Simulation summary

Task: estimate the r2SCAN+rVV10//rev-vdW-DF2 result for Si3H8 adsorbed on a MnP-type RhSi(011) slab (axes b < a < c), Si-terminated and precovered with 12.6 Si per nm² (A = 1.58 nm²) (remark: the same calculation in rev-vdW-DF2 missed its lab check on clean surfaces; an adsorbed state may be short-lived; it may split as it lands; the search may have missed a lower arrangement of the layer; it binds differently on the clean surface).
Answer: change in adsorption energy from the clean surface (positive if weaker) 0.79 eV

Q: What does rev-vdW-DF2 give for Ni(CH2CHCH2)Cp adsorbed on Ni/Si-terminated NiSi(111) precovered with 2.6 N(CH3)2 per nm² (A = 1.16 nm²) (remark: this method missed its lab check on clean surfaces; it binds differently on the clean surface)?
A: The change in adsorption energy from the clean surface (positive if weaker) is 0.65 eV.

Q: What does rev-vdW-DF2 give for SiHI2* on NbSi2(10-12) (Si-terminated) with 9.1 Cl per nm² pre-adsorbed (A = 1.53 nm²) (remark: this method missed its lab check on clean surfaces; the surface itself rearranges; the layer rearranges into a higher form than its reference, and a lower one may exist; an adsorbed state may be short-lived; the layer has a lower arrangement that the search missed; the search may have missed a lower arrangement of the layer; may include a further rebuilding of the surface)?
A: The change in adsorption energy from the clean surface (positive if weaker) is 1.11 eV.

Q: What does r2SCAN+rVV10//rev-vdW-DF2 give for Ti(N(CH3)2)2Cl2 adsorbed on Al-terminated γ-TiAl(110) precovered with 3.7 CH3CH(CH2)CH3 per nm² (A = 1.37 nm²) (remark: the same calculation in rev-vdW-DF2 missed its lab check on clean surfaces; the surface itself rearranges; may include a further rebuilding of the surface; the slab's lower magnetic state isn't used; it binds differently on the clean surface)?
A: The change in adsorption energy from the clean surface (positive if weaker) is 1.94 eV.

Q: What does rev-vdW-DF2 give for adsorbed MoO2I2 on Mo(110) with preadsorbed CH3 at 7.1 per nm² (A = 1.12 nm²) (remark: this method missed its lab check on clean surfaces; it may split as it lands)?
A: The change in adsorption energy from the clean surface (positive if weaker) is 2.96 eV.

Q: What does r2SCAN+rVV10//rev-vdW-DF2 give for SiH3CH3 adsorbed on the Si-precovered (13.7 nm⁻²), Co/Si-terminated (100) surface of CoSi (A = 1.17 nm²) (remark: the same calculation in rev-vdW-DF2 missed its lab check on clean surfaces; it may split as it lands; the slab's lower magnetic state isn't used; it binds differently on the clean surface)?
A: The change in adsorption energy from the clean surface (positive if weaker) is 1.15 eV.

Task: estimate the RPBE//rev-vdW-DF2 result for NH3 adsorbed on the Ir(211) surface with 1.6 preadsorbed acetylacetonate ligands per nm² (1.82 nm² cell, acac: acetylacetonate) (remark: the same calculation in rev-vdW-DF2 missed its lab check on clean surfaces; the layer rearranges into a lower form than its reference; the search may have missed a lower arrangement of the layer; the clean surface's cell may differ in width).
Answer: change in adsorption energy from the clean surface (positive if weaker) 0.09 eV

Task: estimate the optB88-vdW//rev-vdW-DF2 result for the Rh–cyclo[C(CH2)CHCHCHCH] fragment on the Rh(211) surface carrying 5.6 preadsorbed O atoms per nm² (A = 1.07 nm²) (remark: the same calculation in rev-vdW-DF2 missed its lab check on clean surfaces; an adsorbate's ring lies on the surface, and has nearly left its metal; the search may have missed a lower arrangement of the layer; it binds differently on the clean surface).
Answer: change in adsorption energy from the clean surface (positive if weaker) 0.60 eV

Task: estimate the RPBE//rev-vdW-DF2 result for PF3 adsorbed on Ni-terminated δ-Ni2Si(100) (axes b < a < c) precovered with 8.6 SiCl per nm² (1.05 nm² cell) (remark: the same calculation in rev-vdW-DF2 missed its lab check on clean surfaces; the layer rearranges into a lower form than its reference; it binds differently on the clean surface).
Answer: change in adsorption energy from the clean surface (positive if weaker) 1.22 eV

Q: What does optB88-vdW//rev-vdW-DF2 give for HCO adsorbed on Ru(10-15) precovered with 1.2 dmpd per nm² (1.69 nm² cell, dmpd: 2,4-dimethylpentadienyl) (remark: the same calculation in rev-vdW-DF2 missed its lab check on clean surfaces; the clean surface's cell may differ in width)?
A: The change in adsorption energy from the clean surface (positive if weaker) is -0.04 eV.

Q: What does RPBE//rev-vdW-DF2 give for SiH3N(CH3)2* on Mo3Si(110) (Si-terminated) with 14.8 F per nm² pre-adsorbed (A = 1.35 nm²) (remark: the same calculation in rev-vdW-DF2 missed its lab check on clean surfaces; the surface itself rearranges; the layer rearranges into a lower form than its reference; an adsorbed state may be short-lived; it may split as it lands; may include a further rebuilding of the surface; it binds differently on the clean surface)?
A: The change in adsorption energy from the clean surface (positive if weaker) is 1.56 eV.

Q: What does optB88-vdW//rev-vdW-DF2 give for AlH(CH3)2 adsorbed on Al-terminated Al3Ta(110) precovered with 8.6 CH3O per nm² (1.4 nm² cell) (remark: the same calculation in rev-vdW-DF2 missed its lab check on clean surfaces; the surface itself rearranges; the layer rearranges into a higher form than its reference, and a lower one may exist; an adsorbed state may be short-lived; the layer has a lower arrangement that the search missed; it binds differently on the clean surface)?
A: The change in adsorption energy from the clean surface (positive if weaker) is 0.76 eV.

Task: estimate the r2SCAN+rVV10//rev-vdW-DF2 result for AlH3(N(CH3)3) adsorbed on Al-terminated RuAl(100) precovered with 2.5 (EtCp) per nm² (A = 1.61 nm²) (remark: the same calculation in rev-vdW-DF2 missed its lab check on clean surfaces; the layer rearranges into a higher form than its reference, and a lower one may exist; the search may have missed a lower arrangement of the layer; the clean surface's cell may differ in width).
Answer: change in adsorption energy from the clean surface (positive if weaker) 0.48 eV

Task: estimate the RPBE//rev-vdW-DF2 result for Si3H8 adsorbed on Si-terminated C54-TiSi2(111) precovered with 3.7 N(CH3)2 per nm² (1.36 nm² cell) (remark: the same calculation in rev-vdW-DF2 missed its lab check on clean surfaces; an adsorbed state may be short-lived; it may split as it lands; it binds differently on the clean surface).
Answer: change in adsorption energy from the clean surface (positive if weaker) -0.18 eV

Q: What does rev-vdW-DF2 give for Al(CH3CH(CH2)CH3)3 adsorbed on Al-terminated θ-CuAl2(001) precovered with 5.5 I per nm² (A = 1.83 nm²) (remark: this method missed its lab check on clean surfaces; it may split as it lands; an adsorbed state may be short-lived; the search may have missed a lower arrangement of the layer; it binds differently on the clean surface)?
A: The change in adsorption energy from the clean surface (positive if weaker) is 0.49 eV.

Q: What does r2SCAN+rVV10//rev-vdW-DF2 give for Al(CH3)2Cl adsorbed on Al/Ni-terminated NiAl(110) precovered with 3.0 (EtCp) per nm² (A = 1.64 nm²) (remark: the same calculation in rev-vdW-DF2 missed its lab check on clean surfaces; it may split as it lands; the clean surface's cell may differ in width; it binds differently on the clean surface)?
A: The change in adsorption energy from the clean surface (positive if weaker) is 0.03 eV.

Task: estimate the rev-vdW-DF2 result for Si2H6 on Si-terminated tetragonal MoSi2(112) with 1.8 C6H6 nm⁻² preadsorbed (A = 1.65 nm²) (remark: this method missed its lab check on clean surfaces; the clean surface's cell may differ in width).
Answer: change in adsorption energy from the clean surface (positive if weaker) -0.12 eV

Q: What does r2SCAN+rVV10//rev-vdW-DF2 give for SiH3N(CH3)2* on NiSi2(111) (Si-terminated) with 8.7 Cl per nm² pre-adsorbed (A = 1.15 nm²) (remark: the same calculation in rev-vdW-DF2 missed its lab check on clean surfaces; the surface itself rearranges; it binds differently on the clean surface)?
A: The change in adsorption energy from the clean surface (positive if weaker) is 0.68 eV.

Q: What does optB88-vdW//rev-vdW-DF2 give for Si3H8/TaSi2(10-12) (Si-terminated, Si precoverage 11.8 nm⁻²) (A = 1.53 nm²) (remark: the same calculation in rev-vdW-DF2 missed its lab check on clean surfaces; an adsorbed state may be short-lived; it may split as it lands; the clean surface was searched harder than the layer; it binds differently on the clean surface)?
A: The change in adsorption energy from the clean surface (positive if weaker) is 0.24 eV.